{"formula": "tetragonal Pd9CrTe2", "sg": "P4/mmm", "xc": "DFT (r2SCAN)", "net moment [μB per atom]": 0.00}